First-principles data

A loss peak (mostly the symmetric C-H stretch of CH3 bonded to N) in the infrared difference spectrum (after less before, reacting groups only, field normal to the surface, 20 cm-1 line width) of the step (O)2Hf(NEtMe)2* + H2O → (O)2Hf(NEtMe)(OH)* + HNEtMe (earlier: Hf(NEtMe)4 binds at O-H and loses NEtMe as HNEtMe, then the grafted group loses NEtMe as HNEtMe to another O-H) on amorphous SiO₂ with 4.1 OH/nm² (cell covering 1.5 square nanometres) was studied in r2SCAN+rVV10 (remark: not checked against measurements; one small patch, and a learned potential made the glass; the product may have lower forms), where its loss of infrared intensity per cell, expressed as that of a single line of equal height equals 130 km/mol.

Within r2SCAN+rVV10, a loss peak (mostly the O-H stretch of hydrogen-bonded OH bonded to two Hf; the lower in wavenumber of 2 such) in the infrared difference spectrum (after less before, reacting groups only, field normal to the surface, 20 cm-1 line width) of the step O-H* + O-MoO2Cl* → (O)2MoO2* + HCl (earlier: MoO2Cl2 binds at O-H and loses Cl as HCl) on hydroxylated (1̄11) face of monoclinic-phase HfO₂ with singly coordinated OH at 2.3 nm⁻² and bridging OH at 2.3 nm⁻² (cell covering 1.3 square nanometres) (remark: not checked against measurements; other bonds also changed, which the equation doesn't show; the product may have lower forms) is found to have a loss of infrared intensity per cell, expressed as that of a single line of equal height of 22 km/mol.